Simulation summary

| crystal | system | method | remark | E − EV of amorphous HfO2 for the vertical 0 → +1 transition [eV] | Franck-Condon relaxation energy in charge state +1 after the vertical transition from 0 [eV] | mass-weighted structural difference between the equilibrium geometries in charge states +1 and 0 [amu^½ Å] |
|---|---|---|---|---|---|---|
| interstitial H near the a-HfO2/a-SiO2 interface | on the a-HfO2 side, 0.1 Å from interface 1, bonds: 1 O at charge +1, 1 Si at charge -1 | DFT-HSE06 | one site in one model; a metastable level; the H stays a proton, with its electrons on the stack's own atoms; this method missed its lab check; includes rebonding | 3.27 | 1.67 | 15.4 |